First-principles data

| Formula | Symmetry | System | Theory | Remark | Result |
|---|---|---|---|---|---|
| BaAg2HfTeS2Se | P1 | - | LDA | doubtful | hole mass (harmonic mean over directions) 0.662 m_e |
| Sn2ZnO3 | P21/m | - | HSE06 | - | calculated band gap 1.31 eV |
| Zn3FeO4 | Amm2 | spins parallel | HSE06 | - | largest spin moment on one atom 3.607 μB |
| Pb3SnMn2 | Fmm2 | +2.4% biaxial strain in the (001) plane, other dimensions held | rev-vdW-DF2 | - | density of states within about 0.2 eV of the Fermi level 0.845 states/eV per atom; spin polarisation near the Fermi level -25.38 %; largest spin moment on one atom 3.075 μB |
| VSn4Te10 | P-3m1 | - | r2SCAN+D3(BJ) | doubtful: it relaxed to a cell whose proportions differ from the given one's by over 8% | net magnetic moment 0.11 μB per atom |
| NiCo3Hf2Si4 | C222 | - | SevenNet-l3i5 (machine-learned potential) | - | lowest optical phonon at the zone centre (negative if imaginary) 62.21 cm⁻¹ |
| TiMo4Se8Te2 | P3m1 | - | vdW-DF-C09 | - | density of states within about 0.4 eV of the Fermi level 0.514 states/eV per atom |
| Sn3Br4I2 | P-3m1 | +2% biaxial strain in the (0001) plane, other dimensions held | HSE06 | - | calculated band gap 2.66 eV |